Computed values

Formula  Symmetry  Case  Method  Remark  Result
C-type Y2O3  -  Zr_Y, charge 0, spin 1/2, on the Y site with 6 O at a mean 2.28 Å, about C3 symmetry, nucleus: Zr with 6 O at 2.17 to 2.25 Å, part of the defect and with the most spin  r2SCAN on HSE06 geometries  -  net spin on the atom (in its Voronoi cell) 0.450 electrons
OH-terminated α-cristobalite SiO2(101) with 4.9 OH nm⁻² as single silanols  -  reaction O-WF5* + MeOH → O-WF4(OMe)* + HF (co-reactant's ligand exchange; following O-H* + WF6 → O-WF5* + HF; the grafted W is bonded to one O of the surface), simulation box cross-sectional area: 1.63 nm2  transition-state theory on RPBE//r2SCAN+rVV10  r2SCAN+rVV10 missed its lab check on barriers  log10 of the rate of crossing the barrier in s⁻¹ (from the gas at 1 Torr, per free site, 100 °C) -15.0; log10 of the rate of crossing the barrier in s⁻¹ (from the gas at 1 Torr, per free site, 200 °C) -12.0; log10 of the rate of crossing the barrier in s⁻¹ (from the gas at 1 Torr, per free site, 300 °C) -10.0; log10 of the rate of crossing the barrier in s⁻¹ (from the gas at 1 Torr, per free site, 400 °C) -8.6; log10 of the rate constant of crossing the barrier in s⁻¹ (from the adsorbed state, 100 °C) -9.0; log10 of the rate constant of crossing the barrier in s⁻¹ (from the adsorbed state, 200 °C) -5.0
reaction ZrCp2Cl2* + H* → ZrCpCl2* + CpH* on Si-terminated ZrSi2(021) (axes c < a < b)  -  -  rev-vdW-DF2  this method puts whole depositions too far uphill  reaction energy (each species adsorbed separately) -0.89 eV
aqueous Ge–Ge hydrolysis of the germanium model cluster GeH2(GeH3)–GeH3  -  1 extra explicit H2O, pure water, direct path, no adduct  ωB97M-V/SMD//B3LYP-D4  this method missed its lab check  Gibbs energy of the reactant complex relative to the separated reactants (25 °C) 19.4 kJ/mol; Gibbs energy of the transition state relative to the separated reactants (Ge-O forms, Ge-Ge breaks and H transfer, 25 °C) 191.4 kJ/mol; Gibbs energy of the product complex relative to the separated reactants (25 °C) 36.5 kJ/mol
Ge(110), with one H on each top Ge atom  -  etch step (*Ge)(*GeH)2Ge• + PF5(g) → (*Ge)(*GeH)2GeF + PF4(g) (the dangling bond taking F from PF5), 1.36 nm² cell  HSE06-D3(BJ)//r2SCAN+rVV10  this method missed its lab check on barriers; semilocal DFT tends to lower or remove radicals' barriers  transition-state energy (relative to the separated reactants) 0.65 eV; reverse barrier (from the adsorbed products) 0.28 eV
gas-phase ligand exchange between MoF5 and SiH2Cl2 to form MoHF4 and SiHCl2F  -  -  transition-state theory with Eckart tunneling on PW6B95-D3(BJ)//ωB97X-D3(BJ) (ωB97X-V for some structures)  not checked against measurements  log10 of the rate constant in cm³ molecule⁻¹ s⁻¹ (100 °C, high-pressure limit) -20.1; log10 of the rate constant in cm³ molecule⁻¹ s⁻¹ (200 °C, high-pressure limit) -19.1; log10 of the rate constant in cm³ molecule⁻¹ s⁻¹ (300 °C, high-pressure limit) -18.4; log10 of the rate constant in cm³ molecule⁻¹ s⁻¹ (400 °C, high-pressure limit) -17.9
dissociation of adsorbed HCl into adsorbed Cl and H on the Si-terminated NbSi2(10-12) surface precovered with 13.7 O per nm²  -  slab area 1.53 × 10⁻¹⁴ cm² per cell  harmonic transition-state theory on rev-vdW-DF2  this method missed its lab check on clean surfaces' barriers; the surface itself rearranges; the layer rearranges into a lower form than its reference; the layer has a lower arrangement that the search missed; counts from the reactant's rearranged layer; the top may be too high, as its layer is in a higher form than the reactant's; may include a further rebuilding of the surface; a lower path, on which other bonds change too, may exist; no saddle, as the path falls straight to the products  log10 of the backward rate constant in s⁻¹ (300 °C, per site at unit coverages) -6.6
cyclo[CH(SiI2)CHCHCHCH]* ⟶ (Cp)* + SiI2* on Ti5Si3(0001) with mixed Si/Ti termination  -  -  harmonic transition-state theory on r2SCAN+rVV10//rev-vdW-DF2  the same calculation in rev-vdW-DF2 missed its lab check on barriers; the surface itself rearranges; run without spin, with rev-vdW-DF2's change with spin added; the program warned about an electronic state  log10 of the forward rate constant in s⁻¹ (200 °C) 3.4; log10 of the forward rate constant in s⁻¹ (300 °C) 5.1; log10 of the forward rate constant in s⁻¹ (400 °C) 6.3
bare W(110)  -  Cl atom (in Cl4W; bonded to W, and to 2 W of the surface) of reacted WCl6 (split into Cl4W (on W) and 2 × Cl (on W)), coverage 0.88 per nm²  r2SCAN ΔSCF on r2SCAN+rVV10 geometries  not checked against measurements; other products may be lower  core-level Cl 2p3/2 binding-energy shift (relative to Cl bonded to W in gaseous WCl6, after adding the adsorbate-free surface's work function) -1.35 eV; initial-state part of the Cl 2p3/2 shift (relative to Cl bonded to W in gaseous WCl6, after adding the adsorbate-free surface's work function) 0.90 eV; final-state (screening) part of the Cl 2p3/2 shift (relative to Cl bonded to W in gaseous WCl6, after adding the adsorbate-free surface's work function) -2.25 eV
cyclo[CH(CH3)CH2CH2CH2CH2]* → cyclo[C(CH3)CH2CH2CH2CH2]* + H* on Ir(100)  -  -  harmonic transition-state theory on r2SCAN+rVV10//rev-vdW-DF2  the same calculation in rev-vdW-DF2 missed its lab check on barriers  log10 of the forward rate constant in s⁻¹ (200 °C) 8.0; log10 of the forward rate constant in s⁻¹ (300 °C) 8.8; log10 of the forward rate constant in s⁻¹ (400 °C) 9.4; log10 of the backward rate constant in s⁻¹ (300 °C, per site at unit coverages) 4.6; log10 of the reaction probability per collision from the gas (300 °C) 0.0
amorphous Ga2O3  -  Ga atom (with a share of the trapped electrons; neighbours O at 1.87, 1.91 and 1.91 Å; nearest metal Ga at 2.49 Å; 1.65 Å from the defect) at an O vacancy holding one H (charge -1; as H on metal; the missing O was bonded to 3 Ga; nearest metals Ga at 1.4 Å, Ga at 1.7 Å, Ga at 2.1 Å, Ga at 3.1 Å and Ga at 3.5 Å)  r2SCAN  a learned potential made the glass; metals trap two of the electrons  gain of s electrons in the atom's sphere (relative to the same atom without the defect) 0.10
baddeleyite-type HfO2  -  Lu_Hf-W_Hf pair, charge -1, spin 1, about C1 symmetry, nucleus: O with 2 Hf at 2.04 to 2.10 Å and 1 W at 2.07 Å, 2.07 Å from the atom with the most spin  HSE06  -  net p spin on the atom (in its PAW sphere) 0.023 electrons
amorphous oxide with a metal composition of In:Ga:Zn = 5:1:3  -  O atom (neighbours Ga at 1.86 Å (which has 4 O), Zn at 1.97 Å (4 O), In at 2.19 Å (5 O), In at 2.35 Å (6 O); 3.06 Å from the defect) at an O vacancy with one H 2.4 Å away (charge 0; as H on metal; the missing O was bonded to 2 In, 1 Ga and 1 Zn; the metals nearest to the vacant site are In at 2.0 Å, In at 2.0 Å, In at 2.6 Å, In at 3.3 Å and Ga at 3.5 Å)  HSE06 on r2SCAN geometries  not checked against measurements; a learned potential made the glass; the structure isn't a minimum in HSE06; it may ionize in a larger cell; this form is never the stable one in HSE06  isotropic ¹⁷O hyperfine coupling -44.0 MHz; principal ¹⁷O hyperfine value (smallest in size) -35.8 MHz; principal ¹⁷O hyperfine value (middle in size) -35.8 MHz; principal ¹⁷O hyperfine value (largest in size) -60.3 MHz
TiSi  Pnma  dissolved Ru, rich limits set by the pure elements or spontaneous vacancies, ignoring other compounds  optB86b-vdW on r2SCAN geometries  not checked against measurements  equilibrium activation energy of diffusion as an interstitial, from its most stable site (Ti-rich) 4.49 eV; equilibrium activation energy of diffusion as an interstitial, from its most stable site (Si-rich) 4.54 eV
bare monoclinic ZrO2(001)  -  ordered monolayer of the thiol C4H10S (R-SH → RS* + H*, R = butyl, H* on a surface anion), 2.48 molecules per nm², 2 per cell  rev-vdW-DF2  not checked against measurements; the surface may rebuild to a lower form  reaction energy per molecule (from the uncoated surface and the gas, negative if favourable) -1.79 eV; reaction energy per area (from the uncoated surface and the gas, negative if favourable) -4.5 eV/nm²
adlayer of cod on Al/Cu-terminated θ-CuAl2(101)  -  1.41 nm² cell, cod: 1,5-cyclooctadiene  RPBE//rev-vdW-DF2  not checked against measurements; the surface itself rearranges; a forced packing, past saturation  mean adsorption energy per adsorbate (negative if bound) (5.0 per nm²) 4.21 eV
GaAs  F-43m  Ge_Ga substitutional defect at a 90° Shockley partial with Ga core, Burgers vector 1/6⟨112⟩, line along ⟨110⟩, glide plane (111), core structure: glide set, with the double-period reconstruction, one defect per 16.0 Å of line  HSE06 on r2SCAN geometries  the same calculation in r2SCAN missed its lab check in Si; includes the potential of a charged line, which depends on the cell  binding energy to the dislocation (positive if they attract, Fermi level 0.45 eV above the valence band) 0.85 eV; binding energy to the dislocation (positive if they attract, Fermi level 1.19 eV above the valence band) 0.85 eV
bare Rh(111) substrate  -  ordered monolayer of the carboxylic acid C12H25NO2 (R-COOH → RCOO* + ½ H2, R = 11-aminoundecyl), grafting density 5.36 molecules/nm², 1 per simulation cell  optB88-vdW on rev-vdW-DF2 geometries  not checked against measurements  reaction energy per molecule (from the uncoated surface and the gas, negative if favourable) -2.25 eV
InGaZnO4  -  O primary knock-on atom (PKA), layered structure with Ga/Zn ordering, lattice parameters b < a < c, bonded to 1 Ga and 3 In, 182-atom cell, 0 K, knock-on direction roughly 3° off [010], 43° away from the nearest bond direction, path passing 0.2 Å from the O atom 3.3 Å ahead, one trajectory after a 15.7 eV recoil  r2SCAN molecular dynamics  may be off, as a trajectory didn't conserve energy well  distance of the struck atom from its site (at 312.19 fs) 3.67 Å
4H-SiC  P63mc  complex formed by a magnesium-on-silicon substitution and a vanadium-on-silicon substitution, most stable configuration of each charge state  HSE06  its two charges lie on unlike sites or axes; not checked against measurements  transition level above the valence band top at a hydrostatic volume change of -1.5% (0/-1) 0.795 eV; transition level above the valence band top at a hydrostatic volume change of +1.5% (0/-1) 0.788 eV; transition level above the valence band top at -2% biaxial strain in the (001) plane (0/-1) 0.818 eV; transition level above the valence band top at +2% biaxial strain in the (001) plane (0/-1) 0.617 eV; transition level above the valence band top at -1% strain under uniaxial stress along [100] in the most favourable orientation (0/-1) 0.776 eV; transition level above the valence band top at +1% strain under uniaxial stress along [100] in the most favourable orientation (0/-1) 0.788 eV
gaseous NiF(acac)  -  name: (acetylacetonato)fluoronickel  G0W0@ωB97X-D3(BJ)//ωB97X-D3(BJ)  not checked against measurements  binding energy of occupied level 31 (counted from the highest, with levels of like energy grouped) 15.9 eV; binding energy of occupied level 32 (counted from the highest, with levels of like energy grouped) 16.8 eV; binding energy of occupied level 33 (counted from the highest, with levels of like energy grouped) 16.9 eV; binding energy of occupied level 34 (counted from the highest, with levels of like energy grouped) 17.2 eV; binding energy of occupied level 35 (counted from the highest, with levels of like energy grouped) 17.5 eV; binding energy of occupied level 36 (counted from the highest, with levels of like energy grouped) 18.6 eV
gaseous 1,4-C6H4F2  -  name: 1,4-difluorobenzene  binary-encounter-Bethe (BEB) theory on G0W0 levels//ωB97X-D3(BJ)  not checked against measurements  total electron-impact ionization cross section at 10 eV 0.0833 Å²; total electron-impact ionization cross section at 12 eV 0.603 Å²; total electron-impact ionization cross section at 15 eV 1.60 Å²; total electron-impact ionization cross section at 20 eV 4.16 Å²; total electron-impact ionization cross section at 30 eV 8.69 Å²; total electron-impact ionization cross section at 50 eV 13.0 Å²
SiO2 on the polar faces of Al0.25Ga0.75N  -  added O atom (bonded to 1 Al at 1.80 Å and 2 Ga at 1.90 to 1.92 Å; 1.1 Å into the Al0.25Ga0.75N from the interface at the N face (000-1) of Al0.25Ga0.75N) at an N dangling bond (backed by two Ga and one Al) with O in place of the N (charge 0; 1.1 Å into the Al0.25Ga0.75N from the interface at the N face (000-1) of Al0.25Ga0.75N) in a stack  HSE06  one small model of the interface  intrinsic-atomic-orbital (IAO) charge of O (ground state) -0.78 e
rock-salt PbSe  -  Mo_Pb  DD-RSH-CAM  a further charge may be stable; this method missed its lab check  highest stable charge 1 e; lowest stable charge 0.00 e